Simulation summary

Calculations on electrons in Cu2InGaS4 (I-42m) with r2SCAN with spin–orbit coupling (remark: The undoped crystal's own electrons and holes change the coefficient by 10 μV/K or more up to 10¹⁸ per cm³ at 900 K, and the second set's often at heavier doping and lower temperature too. Those values hang on the gap, and on giving electrons and holes the same relaxation time. r2SCAN usually makes a gap too narrow. HSE06 gives these bands a gap of 1.42 eV) yield a Seebeck coefficient at 600 K (doping 1e+18 per cm³) of -337 μV/K, a Seebeck coefficient at 600 K (doping 1e+19 per cm³) of -162 μV/K and a Seebeck coefficient at 600 K (doping 1e+20 per cm³) of -61 μV/K.
With HSE06 with spin–orbit coupling, we obtain for hole-type charge carriers in bismuth sulfate (Bi$_2$(SO$_4$)$_3$) (No. 148) (remark: The holes are so heavy that they may hop rather than move in bands, which the calculation assumes) a Seebeck coefficient at 600 K (doping 1e+18 per cm³) of 814 μV/K, a Seebeck coefficient at 600 K (doping 1e+19 per cm³) of 615 μV/K, a Seebeck coefficient at 600 K (doping 1e+20 per cm³) of 416 μV/K and a Seebeck coefficient at 600 K (doping 1e+21 per cm³) of 214 μV/K.
Calculations on holes in SrYAgSe3 (Cmcm) with r2SCAN with spin–orbit coupling yield a Seebeck coefficient at 600 K (doping 1e+18 per cm³) of 583 μV/K, a Seebeck coefficient at 600 K (doping 1e+19 per cm³) of 388 μV/K, a Seebeck coefficient at 600 K (doping 1e+20 per cm³) of 210 μV/K and a Seebeck coefficient at 600 K (doping 1e+21 per cm³) of 78 μV/K.
With HSE06 with spin–orbit coupling, we obtain for hole-type charge carriers in In$_2$TeS$_4$ (No. 87) a Seebeck coefficient at 600 K (doping 1e+18 per cm³) of 797 μV/K, a Seebeck coefficient at 600 K (doping 1e+19 per cm³) of 599 μV/K, a Seebeck coefficient at 600 K (doping 1e+20 per cm³) of 400 μV/K and a Seebeck coefficient at 600 K (doping 1e+21 per cm³) of 201 μV/K.